DFT results

According to DFT-PBEsol, CsF6TiTl [No. 156] has a B0 of 11 GPa.
According to PW91, the (1 1 0) face of ordered PbS0.2Se0.8 [No. 139] (12.1 Å film) has a calculated Eg^dir of 1.008 eV.
At the DFT-PBEsol level, an ultrathin sheet of PtSe2Te2Ti shows a density of states within about 0.4 eV of the Fermi energy of 0.412 states/eV per atom.
At the PET-MAD-S 1.6 (machine-learned potential) level, the (11-20) surface of InGaNAs [P3m1] (5.6 Å film) shows a surface energy of 0.7 J/m2.
At the BLYP level, the (0 1 0) face of PtRu2 [No. 71] (7.6 Å film) (remark: doubtful: it includes the strain energy of another functional's geometry) shows a surface energy of 2.2 J/m2.
At the DFT-PBEsol level, the (11-20) surface of wurtzite InN [P63mc] (7.1 Å film) shows a mean nearest-neighbor separation of 2.099 Å, an extent of the slab's atomic coordinates along the surface normal of 5.405 Å and a minimum atomic pair distance r_min of 2.064 Å.
According to DFT-PBEsol, an Al(Zn) center (site 3 of 3) in O6SZn3 [No. 146] (1 in 12) has a net spin magnetic moment per cell of 0.999 μ_B and a largest single-site spin moment (m_max) of 0.181 μ_B.
At the DFT-PBEsol level, C2Ge3S2 [No. 143] (remark: doubtful: the cell's symmetry or starting geometry may have kept it from a lower structure) shows a density of states within about 0.4 eV of the Fermi energy of 0.193 states/eV per atom.
According to DFT-PBEsol, an ultrathin sheet of MoS3Se5Ta3 has a workfunction of 5.6 eV.
At the DFT (LDA) level, F4MgPb [No. 123] shows an average electron effective mass of 0.87 m_0.
At the r²SCAN+D3(BJ) level, an O(N) center (next to 1 B) in AlB2N2P [No. 8] (5% O) shows a unit cell dimension a of 10.84 Å, a b lattice parameter of 2.893 Å, a c of 4.849 Å, a mean shortest interatomic distance from the doping site of 1.416 Å and an atomic volume change ΔΩ/Ω0 of -1.847 %.
According to DFT-PBE, a V(Hg)^0 center (site 3 of 3) in mercury(II) sulfide [No. 186] (36-atom cell) has a mean radial shift ⟨Δr⟩ of the defect's first neighbours (negative if inward) of -0.093 Å and a maximum host-atom displacement of 0.235 Å.